Calculated properties

| compound | space group | functional | real permittivity ε′ at 633 nm | imaginary part of the dielectric constant at a wavelength of 633 nm |
|---|---|---|---|---|
| intermetallic Sr₂Mg₅Zn₄ | C2/m | r²SCAN | -14 | 15 |